Simulation summary

SCAN gives NaNbN2 in R-3m (biaxial ε∥ = +2%, (0001) plane) a conduction-band effective mass of 0.66 mₑ.